Computed values

Task: estimate the RPBE//rev-vdW-DF2 result for the reaction SiHCl3* → SiHCl2* + Cl* on Si-terminated PtSi(011) (axes b < a < c) precovered with 3.8 CH3 per nm² (1.58 nm² cell) (remark: the saddle is mainly another motion than the bond's breaking; the clean surface's value is doubtful; it binds differently on the clean surface).
Answer: transition-state energy relative to that on the clean surface, both referenced to the gas phase 0.09 eV